Computed values

With LDA, we obtain for cubic Li-Ru-Ga compound LiRuGa$_2$ (Fm$\bar{3}$m) a repulsive spin-fluctuation interaction strength μ$_s$ of 0.08.
Calculations on A15 trimolybdenum silicide with LDA yield a repulsive spin-fluctuation interaction strength μ$_s$ of 0.06.